First-principles data

r²SCAN run on cubic AlGa7As8 (#216), Li replacing Al (Li(Al)), an ordered alloy finished: nearest-neighbour Li–As distance, charge state -2 = 2.40 angstrom, magnitude of the Li displacement from its lattice site for defect charge -2 = 0.06 angstrom